First-principles data

Ag3Al5 [P2/m], neutral Ag-on-Al antisite (next to 4 Ag and 8 Al), 32-atom cell, Ag-rich; r²SCAN; defect formation enthalpy ΔH_f 0.03 eV